DFT results

Calculations on ordered In0.5Ga0.5P0.5As0.5 (R3m, no. 160) ((0001)-plane biaxial strain: +1.5%) with DFT (LDA) yield a lowest optical phonon at the zone centre (negative if imaginary) of 54.69 cm⁻¹.